## PbS3 in P21/m, holes
HSE06 + SOC results
thermopower S with 1e+18 carriers/cm³ at 900 K: 151 uV/K
thermopower S with 1e+19 carriers/cm³ at 900 K: 332 uV/K
thermopower S with 1e+20 carriers/cm³ at 900 K: 172 uV/K
thermopower S with 1e+21 carriers/cm³ at 900 K: 76 uV/K